Calculated properties

Within r2SCAN+rVV10, monoclinic SnK2RbSb3 [Cm] is found to have a per-atom electron population of the occupied Sn(5p) states of 2.7, an occupied Sn 5p band centre relative to E_F of -2.76 eV, a per-atom electron population of the occupied Sb(5s) states of 1.7, an occupied Sb 5s band centre relative to E_F of -9.40 eV, a per-atom electron population of the occupied Sb(5p) states of 3.8 and an occupied Sb 5p band centre relative to E_F of -2.57 eV.
Zr8Rh3Ag [P4/mmm] was studied in r2SCAN meta-GGA, where its per-atom electron population of the occupied Zr(4d) states equals 3.0, its occupied Zr 4d band centre relative to E_F equals -1.75 eV, its per-atom electron population of the occupied Rh(4d) states equals 8.3, its occupied Rh 4d band centre relative to E_F equals -3.03 eV, its per-atom electron population of the occupied Ag(4d) states equals 9.7 and its occupied Ag 4d band centre relative to E_F equals -5.31 eV.
Within r2SCAN+rVV10, triclinic C2H7CmO8S [P-1] is found to have a per-atom electron population of the occupied C(2p) states of 2.4, an occupied C 2p band center relative to the valence band maximum of -4.72 eV, a per-atom electron population of the occupied O(2p) states of 4.8, an occupied O 2p band center relative to the valence band maximum of -3.45 eV, a per-atom electron population of the occupied S(3p) states of 1.2 and an occupied S 3p band center relative to the valence band maximum of -6.37 eV.
Y2Pt9Sn [P4/mmm] was studied in r2SCAN meta-GGA, where its per-atom electron population of the occupied Y(4d) states equals 2.2, its occupied Y 4d band centre relative to E_F equals -3.37 eV, its per-atom electron population of the occupied Pt(5d) states equals 9.0, its occupied Pt 5d band centre relative to E_F equals -3.12 eV, its per-atom electron population of the occupied Sn(5s) states equals 1.4 and its occupied Sn 5s band centre relative to E_F equals -7.99 eV.
Within r2SCAN meta-GGA, monoclinic Ru3CoAs8 [P2/m] is found to have a per-atom electron population of the occupied Co(3d) states of 7.9, an occupied Co 3d band centre relative to E_F of -2.00 eV, a per-atom electron population of the occupied Ru(4d) states of 7.3, an occupied Ru 4d band centre relative to E_F of -2.86 eV, a per-atom electron population of the occupied As(4s) states of 1.6 and an occupied As 4s band centre relative to E_F of -11.37 eV.
Within r2SCAN+rVV10, monoclinic SnAg3Te2 [C2/m] is found to have a per-atom electron population of the occupied Ag(4d) states of 9.8, an occupied Ag 4d band centre relative to E_F of -4.90 eV, a per-atom electron population of the occupied Sn(5s) states of 1.7, an occupied Sn 5s band centre relative to E_F of -7.18 eV, a per-atom electron population of the occupied Sn(5p) states of 2.3 and an occupied Sn 5p band centre relative to E_F of -3.38 eV.
Within r2SCAN meta-GGA, monoclinic Sn2PdCa8 [C2/m] is found to have a per-atom electron population of the occupied Pd(4d) states of 9.7, an occupied Pd 4d band centre relative to E_F of -2.95 eV, a per-atom electron population of the occupied Sn(5s) states of 1.7, an occupied Sn 5s band centre relative to E_F of -7.41 eV, a per-atom electron population of the occupied Sn(5p) states of 4.5 and an occupied Sn 5p band centre relative to E_F of -1.97 eV.
trigonal ThNaCsCl6 [P-31c] was studied in r2SCAN+rVV10, where its per-atom electron population of the occupied Cs(5p) states equals 6.0, its occupied Cs 5p band center relative to the valence band maximum equals -5.36 eV, its per-atom electron population of the occupied Th(6d) states equals 2.0, its per-atom electron population of the occupied Th(5f) states equals 0.6, its occupied Th 5f band center relative to the valence band maximum equals -0.48 eV and its per-atom electron population of the occupied Cl(3p) states equals 5.5.
Within r2SCAN+U, tetragonal CrCoMg30O32 [P4/mmm] is found to have a per-atom electron population of the occupied Co(3d) states of 7.9, an occupied Co 3d band center relative to the valence band maximum of -0.81 eV, a per-atom electron population of the occupied Cr(3d) states of 4.2, an occupied Cr 3d band center relative to the valence band maximum of -4.42 eV, a per-atom electron population of the occupied O(2p) states of 5.5 and an occupied O 2p band center relative to the valence band maximum of -5.17 eV.
Sc6C3P [P21/m] was studied in r2SCAN meta-GGA, where its per-atom electron population of the occupied Sc(3d) states equals 1.8, its per-atom electron population of the occupied C(2p) states equals 3.5, its occupied C 2p band centre relative to E_F equals -2.51 eV, its per-atom electron population of the occupied P(3p) states equals 4.1 and its occupied P 3p band centre relative to E_F equals -3.52 eV.
Within r2SCAN meta-GGA, tetragonal GaPt6Cr [P4/mmm] is found to have a per-atom electron population of the occupied Cr(3d) states of 4.9, an occupied Cr 3d band centre relative to E_F of -2.06 eV, a per-atom electron population of the occupied Pt(5d) states of 8.9, an occupied Pt 5d band centre relative to E_F of -3.60 eV, a per-atom electron population of the occupied Ga(4s) states of 1.2 and an occupied Ga 4s band centre relative to E_F of -7.19 eV.
orthorhombic Ag5Y6Ge [Cmmm] was studied in r2SCAN meta-GGA, where its per-atom electron population of the occupied Ge(4p) states equals 3.3 and its occupied Ge 4p band centre relative to E_F equals -2.34 eV.
Within r2SCAN+rVV10, AuAlSe2 [Ibam] is found to have a per-atom electron population of the occupied Au(5d) states of 9.7, an occupied Au 5d band center relative to the valence band maximum of -3.56 eV, a per-atom electron population of the occupied Al(3p) states of 1.7, a per-atom electron population of the occupied Se(4p) states of 4.5 and an occupied Se 4p band center relative to the valence band maximum of -3.73 eV.
Within r2SCAN meta-GGA, orthorhombic Nb3Ta2B6 [Cmmm] is found to have a per-atom electron population of the occupied Ta(5d) states of 3.9, an occupied Ta 5d band centre relative to E_F of -3.49 eV, a per-atom electron population of the occupied Nb(4d) states of 4.1, an occupied Nb 4d band centre relative to E_F of -3.72 eV, a per-atom electron population of the occupied B(2p) states of 2.5 and an occupied B 2p band centre relative to E_F of -5.15 eV.
Within r2SCAN meta-GGA, PbAm2Si2S8 [Cc] is found to have a per-atom electron population of the occupied Si(3p) states of 2.2, a per-atom electron population of the occupied S(3p) states of 4.6 and an occupied S 3p band center relative to the valence band maximum of -2.39 eV.
orthorhombic UPt3K2S6 [Fmmm] was studied in r2SCAN meta-GGA, where its per-atom electron population of the occupied K(3p) states equals 6.0, its occupied K 3p band center relative to the valence band maximum equals -14.45 eV, its per-atom electron population of the occupied Pt(5d) states equals 8.6, its occupied Pt 5d band center relative to the valence band maximum equals -3.36 eV, its per-atom electron population of the occupied U(6d) states equals 2.5 and its per-atom electron population of the occupied U(5f) states equals 2.8.
orthorhombic NiBiTe [Pmn2_1] was studied in r2SCAN meta-GGA, where its per-atom electron population of the occupied Bi(6s) states equals 1.9, its occupied Bi 6s band centre relative to E_F equals -11.17 eV, its per-atom electron population of the occupied Bi(6p) states equals 3.1, its occupied Bi 6p band centre relative to E_F equals -3.27 eV, its per-atom electron population of the occupied Ni(3d) states equals 8.9 and its occupied Ni 3d band centre relative to E_F equals -2.13 eV.
Within r2SCAN+rVV10, K2CrS4 [Pnma] is found to have a per-atom electron population of the occupied K(3p) states of 6.0, an occupied K 3p band center relative to the valence band maximum of -13.05 eV, a per-atom electron population of the occupied Cr(3d) states of 5.0, an occupied Cr 3d band center relative to the valence band maximum of -3.06 eV, a per-atom electron population of the occupied S(3p) states of 4.6 and an occupied S 3p band center relative to the valence band maximum of -2.18 eV.
Within r2SCAN meta-GGA, MgCuGa [Imma] is found to have a per-atom electron population of the occupied Cu(3d) states of 9.7, an occupied Cu 3d band centre relative to E_F of -3.81 eV, a per-atom electron population of the occupied Ga(4s) states of 1.3, an occupied Ga 4s band centre relative to E_F of -7.31 eV, a per-atom electron population of the occupied Ga(4p) states of 3.1 and an occupied Ga 4p band centre relative to E_F of -3.87 eV.
Within r2SCAN meta-GGA, Ta5Cu [C2/m] is found to have a per-atom electron population of the occupied Ta(5d) states of 4.1, an occupied Ta 5d band centre relative to E_F of -2.02 eV, a per-atom electron population of the occupied Cu(3d) states of 9.6 and an occupied Cu 3d band centre relative to E_F of -3.45 eV.
Within r2SCAN+rVV10, triclinic PbRb2O2 [P-1] is found to have a per-atom electron population of the occupied O(2p) states of 5.1 and an occupied O 2p band center relative to the valence band maximum of -1.45 eV.
Sb2(SO4)3 [R-3c] was studied in r2SCAN meta-GGA, where its per-atom electron population of the occupied O(2p) states equals 4.8 and its occupied O 2p band center relative to the valence band maximum equals -3.77 eV.
tetragonal ZnVGd2As2O2 [P-4m2] was studied in r2SCAN meta-GGA, where its per-atom electron population of the occupied Zn(3d) states equals 10, its occupied Zn 3d band centre relative to E_F equals -8.06 eV, its per-atom electron population of the occupied As(4s) states equals 1.7, its occupied As 4s band centre relative to E_F equals -11.62 eV, its per-atom electron population of the occupied As(4p) states equals 4.2 and its occupied As 4p band centre relative to E_F equals -3.41 eV.
Within r2SCAN meta-GGA, monoclinic Ir2Rh6Cr [C2/m] is found to have a per-atom electron population of the occupied Cr(3d) states of 4.9, an occupied Cr 3d band centre relative to E_F of -2.46 eV, a per-atom electron population of the occupied Rh(4d) states of 8.2, an occupied Rh 4d band centre relative to E_F of -3.19 eV, a per-atom electron population of the occupied Ir(5d) states of 7.8 and an occupied Ir 5d band centre relative to E_F of -3.69 eV.